Fm-3m Co2MnSi(110) on F-43m BeTe(110) / r2SCAN+rVV10 with HSE06 band edges (remark: this method failed a lab check: a barrier's change between two metals on one substrate) / φ$_{Bn}$: 0.977 eV / φ$_{Bp}$: 1.41 eV
Ni$_{3}$C (10-14)/Si (110) stack / r2SCAN+rVV10 with HSE06 band edges (remark: this method failed a lab check: a barrier's change between two metals on one substrate) / φ$_{Bn}$: 0.641 eV / φ$_{Bp}$: 0.475 eV
Fm-3m Al(110) on Cm AlGa3N4(010) [wurtzite (11-20)] / r2SCAN+rVV10 with HSE06 band edges (remark: this method failed a lab check: a barrier's change between two metals on one substrate) / φ$_{Bn}$: 1.25 eV / φ$_{Bp}$: 2.49 eV
In (101)/AgAlS$_{2}$ (101) stack / r2SCAN+rVV10 with HSE06 band edges (remark: this method failed a lab check: a barrier's change between two metals on one substrate) / φ$_{Bn}$: 1.56 eV / φ$_{Bp}$: 1.64 eV
MoSi$_{2}$–Si (001) interface / r2SCAN with HSE06 band edges / φ$_{Bn}$: 0.632 eV / φ$_{Bp}$: 0.487 eV [expt.: MoSi2 on Si: Schottky barrier for electrons 0.55 eV (n-type, low doping), Schottky barrier for holes 0.47 eV (p-type)]
AuSn (10-10)/BaSnO$_{3}$ (100) stack, fit 3 / r2SCAN+rVV10 with HSE06 band edges (remark: this method failed a lab check: a barrier's change between two metals on one substrate) / φ$_{Bn}$: -0.394 eV / φ$_{Bp}$: 2.98 eV
Mg (0001)/KI (100) stack / r2SCAN+rVV10 with HSE06 band edges (remark: this method failed a lab check: a barrier's change between two metals on one substrate) / φ$_{Bn}$: 1.82 eV / φ$_{Bp}$: 2.89 eV
ZrS (001)/cubic ZnS (100) stack / r2SCAN+rVV10 with HSE06 band edges (remark: this method failed a lab check: a barrier's change between two metals on one substrate) / φ$_{Bn}$: 1.30 eV / φ$_{Bp}$: 2.10 eV
Sc$_{3}$InN (100)/KCl (100) stack / r2SCAN+rVV10 with HSE06 band edges (remark: this method failed a lab check: a barrier's change between two metals on one substrate) / φ$_{Bn}$: 0.860 eV / φ$_{Bp}$: 5.73 eV
Pt (100)/single-layer PtSe$_{2}$ / r2SCAN+rVV10 with HSE06 band edges (remark: this method failed a lab check: a barrier's change between two contacts, against spectra) / φ$_{Bn}$: 1.12 eV / φ$_{Bp}$: 0.619 eV
LaMg$_{3}$ (111)/AlF$_{3}$ (0001) stack / r2SCAN+rVV10 with HSE06 band edges (remark: this method failed a lab check: a barrier's change between two metals on one substrate) / φ$_{Bn}$: 2.36 eV / φ$_{Bp}$: 8.38 eV
FeCo (110)/BAs (110) stack / r2SCAN+rVV10 with HSE06 band edges (remark: this method failed a lab check: a barrier's change between two metals on one substrate) / φ$_{Bn}$: 1.22 eV / φ$_{Bp}$: 0.534 eV
V–Si (001) interface / r2SCAN with HSE06 band edges / φ$_{Bn}$: 0.442 eV / φ$_{Bp}$: 0.677 eV [expt.: V on Si: Schottky barrier for electrons 0.61 eV ((111) face, n-type, polycrystalline contact, XPS)]
P63/mmc Hf(10-10) on F-43m BAs(110) / r2SCAN+rVV10 with HSE06 band edges (remark: this method failed a lab check: a barrier's change between two metals on one substrate) / φ$_{Bn}$: 1.02 eV / φ$_{Bp}$: 0.737 eV
LaBi (100)/SnO$_{2}$ (110) stack / r2SCAN+rVV10 with HSE06 band edges (remark: this method failed a lab check: a barrier's change between two metals on one substrate) / φ$_{Bn}$: -0.247 eV / φ$_{Bp}$: 3.10 eV
Ta (110)/BaO-terminated BaZrO$_{3}$ (001) (cubic perovskite type) / r2SCAN+rVV10 with HSE06 band edges / φ$_{Bn}$: 0.491 eV
Zn (0001)/BeS (110) stack, fit 3 / r2SCAN+rVV10 with HSE06 band edges (remark: this method failed a lab check: a barrier's change between two metals on one substrate) / φ$_{Bn}$: 1.00 eV / φ$_{Bp}$: 3.08 eV
P-3m1 Ta2C(01-11) on Fm-3m CaO(100), fit 2 / r2SCAN+rVV10 with HSE06 band edges (remark: this method failed a lab check: a barrier's change between two metals on one substrate) / φ$_{Bn}$: 1.76 eV / φ$_{Bp}$: 3.55 eV
Co–GaP (110) interface / r2SCAN with HSE06 band edges (remark: this method failed a lab check: a barrier's change between two contacts on one III–V crystal; this method failed a lab check: a barrier's change between two nitrides or other such compounds on Si or Ge) / φ$_{Bn}$: 1.15 eV / φ$_{Bp}$: 1.09 eV
Ag (110)/Lu$_{2}$O$_{3}$ (110) stack / r2SCAN+rVV10 with HSE06 band edges (remark: this method failed a lab check: a barrier's change between two metals on one substrate) / φ$_{Bn}$: 2.53 eV / φ$_{Bp}$: 3.19 eV
W$_{5}$Si$_{3}$ (110)/TeO$_{2}$ (110) stack / r2SCAN+rVV10 with HSE06 band edges (remark: this method failed a lab check: a barrier's change between two metals on one substrate) / φ$_{Bn}$: 2.57 eV / φ$_{Bp}$: 1.56 eV
Pt–AlSb (001) interface / r2SCAN with HSE06 band edges (remark: this method failed a lab check: a barrier's change between two contacts on one III–V crystal; this method failed a lab check: a barrier's change between two nitrides or other such compounds on Si or Ge) / φ$_{Bn}$: 1.26 eV / φ$_{Bp}$: 0.312 eV [expt.: Pt on AlSb: Schottky barrier for holes 0.58 eV (p-type)]
Tb on BP(110) / r2SCAN with HSE06 band edges (remark: this method failed a lab check: a barrier's change between two contacts on one III–V crystal; this method failed a lab check: a barrier's change between two nitrides or other such compounds on Si or Ge; 4f levels left out) / φ$_{Bn}$: 1.45 eV / φ$_{Bp}$: 0.495 eV
Nb (110)/CaF$_{2}$ (111) stack / r2SCAN+rVV10 with HSE06 band edges (remark: this method failed a lab check: a barrier's change between two metals on one substrate) / φ$_{Bn}$: 2.68 eV / φ$_{Bp}$: 6.81 eV
Pnma NiGe(001) on R-3c Ga2O3(01-12) / r2SCAN+rVV10 with HSE06 band edges (remark: this method failed a lab check: a barrier's change between two metals on one substrate) / φ$_{Bn}$: 1.24 eV / φ$_{Bp}$: 3.40 eV
VS$_{2}$/single-layer GeS / r2SCAN+rVV10 with HSE06 band edges (remark: this method failed a lab check: a barrier's change between two contacts, against spectra) / φ$_{Bn}$: 2.09 eV / φ$_{Bp}$: 0.314 eV
Ti2AlC on InGaAs2(001) / r2SCAN with HSE06 band edges (remark: this method failed a lab check: a barrier's change between two contacts on one III–V crystal; this method failed a lab check: a barrier's change between two nitrides or other such compounds on Si or Ge) / φ$_{Bn}$: -0.392 eV / φ$_{Bp}$: 0.911 eV
Ni (100)/t-ZrO$_{2}$ (100) stack, fit 3 / r2SCAN+rVV10 with HSE06 band edges (remark: this method failed a lab check: a barrier's change between two metals on one substrate) / φ$_{Bn}$: 1.98 eV / φ$_{Bp}$: 3.71 eV [expt.: Ni on ZrO2 (cubic): Schottky barrier for electrons 2.04 eV (single crystal, (001) face, yttria-stabilised, about 0.5 monolayer Al at interface, from gap 5.80 eV minus hole barrier, XPS), Schottky barrier for holes 3.76 eV (single crystal, (001) face, yttria-stabilised, about 0.5 monolayer Al at interface, XPS)]
CuAl (001)/AlSb (100) stack, fit 2 / r2SCAN+rVV10 with HSE06 band edges (remark: this method failed a lab check: a barrier's change between two metals on one substrate) / φ$_{Bn}$: 1.20 eV / φ$_{Bp}$: 0.357 eV
Gd$_{3}$Si$_{5}$–Si (001) interface / r2SCAN with HSE06 band edges (remark: 4f levels left out) / φ$_{Bn}$: 0.290 eV / φ$_{Bp}$: 0.829 eV
Im-3m Fe(111) on F-43m GaAs(111)B, fit 3 / r2SCAN+rVV10 with HSE06 band edges (remark: this method failed a lab check: a barrier's change between two metals on one substrate) / φ$_{Bn}$: 0.704 eV / φ$_{Bp}$: 0.602 eV [expt.: Fe on GaAs: Schottky barrier for electrons 0.84 eV (300 K, n-type; average where reported values spread), Schottky barrier for holes 0.6 eV (p-type, I-V)]
Al–InAs (110) interface / r2SCAN with HSE06 band edges (remark: this method failed a lab check: a barrier's change between two contacts on one III–V crystal; this method failed a lab check: a barrier's change between two nitrides or other such compounds on Si or Ge) / φ$_{Bn}$: -0.486 eV / φ$_{Bp}$: 0.735 eV [expt.: Al on InAs: Schottky barrier for holes 0.38 eV ((110) face, 80 K, p-type, atomically clean or etched surface)]